r²SCAN+rVV10 gives the band of the antisymmetric Si-H stretch of SiH2 bonded to Ge and Si (one mode per cell) at the reacting site after the step Si2H6(g) → Si2H5* + H* (at neighbouring atoms of two dimers in one row (bare Si and bare Ge)) on clean Si(001)-2×1 (2.4 nm² cell) (remark: not checked against measurements; this method's intensities are noisy on Si and Ge, and weak ones by twofold or more; the product may have lower forms) an IIR per cell (E ⊥ surface) of 0.1 km/mol.

rev-vdW-DF2 predicts that the band of the O-H stretch of weakly hydrogen-bonded OH bonded to Si (one mode per cell) at the reacting site before the step O-H* + Hf(MeCp)2Me(OMe) → O-Hf(MeCp)2(OMe)* + CH4 on α-cristobalite SiO2(101) surface with 4.9 single silanol groups per nm² (1.6 nm² cell) (remark: not checked against measurements) has an IIR per cell (E ⊥ surface) of 17 km/mol.